First-principles data

r²SCAN gives Pd9PtCu2 in P4/mmm a μ_0M_s of 0.12 T and a spin polarization P at the Fermi energy of -22 %.